Simulation summary

Within ωB97M-V/C-PCM//B3LYP-D4, Si–N bond cleavage in SiH2(NH2)-NHSiH3 (H-rich nitride or polysilazane model cluster) via acidic hydrolysis with aqueous H3O⁺ (explicit solvation by 3 further H2O, 1 mol dm⁻³ etchant, by an associative mechanism) (remark: this method missed its lab check; no saddle was found, so a constrained structure stands in for it) is found to have a Gibbs energy of activation Δ‡G for TS1 measured from the isolated reactants (formation of the Si-O bond, 25 °C) of -1.1 kJ mol⁻¹ and a G_rel of the 4th TS (Si–N bond-breaking step, 25 °C, separated reactants as reference) of -28.4 kJ mol⁻¹.
the gas-phase reaction WF6 + cyclo[NHSiH2NHSiH2] → W(cyclo[NSiH2NHSiH2])F5 + HF (second reactant: a molecular model of a silazane ring of two Si; surface modeled: silicon nitride) was studied in PBE0-D3(BJ)//ωB97X-D3(BJ) (remark: not checked against measurements; a structure keeps a stray imaginary mode), where its ΔrH(298 K) equals 12.6 kJ mol⁻¹.
A Zn atom (bonded to 5 O; 3.34 Å from the defect) at interstitial H (charge -1; as H on metal; nearest metals Zn at 1.8 Å, In at 1.9 Å, Zn at 2.7 Å, Ga at 2.7 Å and In at 2.8 Å) in reduced-density amorphous InGaZnO4 (ρ = 5.24 g cm⁻³) was studied in LAK on r²SCAN geometries (remark: such values missed their lab check; a learned potential made the glass; usually not the lowest form at this charge; includes a lasting rearrangement of the glass), where its C_Q(⁶⁷Zn) equals 18.4 MHz.
Se on Si's site at the single Shockley stacking fault (3,1) on (0001) in SiC (silicon carbide) in P6_3mc (4H polytype, Zhdanov symbol read towards the Si-terminated face, charge state q = 0) was studied in r²SCAN (VASP), where its Bader charge on Se at the site closest to the fault plane equals 0.4 e, its closest selenium–carbon contact at the position nearest the plane of the fault equals 1.943 Å, its off-center displacement of Se at the site closest to the fault plane equals 0.53 Å, its net atomic charge of Se from Bader analysis, far from the fault equals 0.7 e, its minimum Se–C distance far from the fault plane equals 1.988 Å and its off-site shift Δr(Se) at a site remote from the fault equals 0.06 Å.
The etch step (*O)3Si(OH) + HF(g) + HF(g) → (*O)3SiF + HF(g) + H2O(g) (HF replacing OH, with a second HF as the proton's relay) on amorphous SiO2 terminated with free OH groups at 1.4 per nm² (Si site with initial Si-O bond lengths of 1.62, 1.64, 1.64 and 1.66 Å, cleavage of the 1.62 Å bond, 1.45 nm² surface cell) was studied in RPBE//r²SCAN+rVV10 (remark: not checked against measurements; one patch of a glass that a learned potential made; one site of one small amorphous model; other bonds change too; the surface is metastable, as it has a lower form), where its ΔE_rxn with reactants and products at infinite separation equals -0.45 eV, its adsorbed product complex energy with respect to the isolated reactants equals -0.55 eV and its energy required to desorb both gaseous products equals 0.10 eV.
Within rev-vdW-DF2//r²SCAN+rVV10, the reaction Hf(NMe3)* + 4 Cl* → Hf vacancy + HfCl4(NMe3)(g) at a top Hf atom (originally bonded to 4 O and 3 Cl) on chlorine-terminated m-HfO2(-111) with a Cl surface density of 9.2 nm⁻² (cell area 1.31 nm²) (remark: not checked against measurements; includes the strain of a crowded layer; may include a rearrangement of the surface) is found to have an energy required for desorption of the etch product of 1.49 eV.
Substitutional Ag (Ag_Si) in diamond cubic silicon in Fd-3m (charge-state-specific ground-state geometry) was studied in DD-r²SCAN (remark: the spin is unsure), where its lowest principal value of the elastic dipole tensor for q = +1, EF = E_VBM (positive = expansive) equals -2.4 eV, its P2 (principal elastic dipole components ordered P1 ≤ P2 ≤ P3, positive = expansive), q = +1, EF = E_VBM equals 6.0 eV and its largest principal elastic dipole component, q = +1, Fermi level referenced to and set at the VBM (positive sign for lattice dilation) equals 6.0 eV.
The reaction WF5* → WF4* + F* (further dissociation; following WF6 → WF5* + F*; the grafted W is bonded to three Ir of the surface) on bare Ir(111) (1.02 nm² cell) was studied in transition-state theory on r²SCAN+rVV10 (remark: not checked against measurements), where its log10 of the rate constant in s⁻¹ from the start of the path at 100 °C equals 9.1, its log10 of the rate constant in s⁻¹ from the start of the path at 200 °C equals 9.8, its log10 of the rate constant in s⁻¹ from the start of the path at 300 °C equals 10.3 and its log10 of the rate constant in s⁻¹ from the start of the path at 400 °C equals 10.6.
Within harmonic transition-state theory on optB88-vdW//rev-vdW-DF2, N(CH3)2 ligand dissociation on Al/Sc-terminated Al3Sc(111) (Al(N(CH3)2)Br* → AlBr* + N(CH3)2*) (remark: the same calculation in rev-vdW-DF2 missed its lab check on barriers; no saddle was found on the path) is found to have a log₁₀ of the forward rate constant kf (s⁻¹) at 200 °C of 7.3, a log₁₀ of the forward rate constant kf (s⁻¹) at 300 °C of 8.6, a log₁₀ of the forward rate constant kf (s⁻¹) at 400 °C of 9.6 and a log10(k_rev/s⁻¹) at 300 °C, per site at unit coverages of 11.9.
Within r²SCAN+rVV10, the etch step COF2(g) → COF (on 1 O and 1 Zn) + F (on 2 Zn) (COF2 breaking its C-F bond) on bare WZ ZnO (10-10) surface (in-plane cell area of 1.34 nm²) is found to have a calculated HOMO–LUMO gap of the thin slab before the step, including surface states of 1.23 eV and a calculated band gap of the thin slab with adsorbed products, including surface states of 1.26 eV.
am-Al3O3N was studied in DD-PBE0 on r²SCAN+rVV10 cells (remark: a learned potential made the glass), where its calculated gap including Urbach-type tail states equals 5.99 eV.
Bis(ethylcyclopentadienyl)ruthenium adsorbed on a full inhibitor layer of (dimethylamino)trimethylsilane (bound by SiMe3(NMe2) + H* → SiC3H9* + C2H7N; 3.9 per nm²), less one molecule per cell, on non-crystalline Ta2O5 with 4.7 surface OH groups per square nanometer (supercell area of 1.27 nm²) was studied in transition-state theory on r²SCAN+rVV10 (remark: not checked against measurements; crowded by its periodic images; one patch of a glass that a learned potential made; the slab has a lower form; with estimated vibrations), where its Arrhenius desorption activation energy of the intact molecule at 250 °C equals 0.61 eV, its log10 of the prefactor of molecular desorption in s⁻¹ at 250 °C equals 18.2, its log10 of the molecular desorption rate constant in s⁻¹ at 150 °C equals 10.9 and its log10 of the molecular desorption rate constant in s⁻¹ at 250 °C equals 12.4.
gaseous Zr(OH) (name: hydroxozirconium) was studied in CCSD(T)//ωB97X-D3(BJ) (remark: not checked against measurements), where its first vertical ionization energy equals 6.37 eV, its adiabatic IP equals 6.35 eV, its electron affinity at the fixed neutral geometry equals 0.31 eV and its adiabatic electron affinity (AEA) equals 0.43 eV.
The O atom (of those within 4 Å) whose 1s level changes most at an O vacancy holding two H (charge 0) in amorphous In-Ga oxide (In:Ga = 3:1) was studied in HSE06 ΔSCF on r²SCAN geometries (remark: not checked against measurements; a learned potential made the glass), where its O 1s core-level shift (CLS) averaged over 4 sites and referenced to the mean O binding energy in the defect-free film equals -0.14 eV, its O 1s core-level binding energy shift relative to the O average in the defect-free film (minimum over 4 sites) equals -0.44 eV, its O 1s BE shift vs. the defect-free film's O mean (highest of 4 sites) equals 0.22 eV and its site-to-site variation (1σ) in the O 1s core-level shift across 4 sites equals 0.27 eV.
Within ωB97M(2)//PBE0-D3(BJ), the gas-phase reaction Ga(nPr)Cl2 → GaHCl2 + propene (remark: the same calculation in ωB97M-V missed its lab check) is found to have a HTS − H_reactants at 298 K, single step of 178.9 kJ mol⁻¹.
Al(CH3)2ClI(ads) → Al(CH3)ClI(ads) + CH3(ads) on Al3Ti(110) with Al termination was studied in harmonic transition-state theory on optB88-vdW//rev-vdW-DF2 (remark: the same calculation in rev-vdW-DF2 missed its lab check on barriers; further bonds break past the saddle), where its log₁₀ of the forward rate constant kf (s⁻¹) at 200 °C equals 1.9, its log₁₀ of the forward rate constant kf (s⁻¹) at 300 °C equals 3.9, its log₁₀ of the forward rate constant kf (s⁻¹) at 400 °C equals 5.3 and its log10(k_rev/s⁻¹) at 300 °C, per site at unit coverages equals 1.3.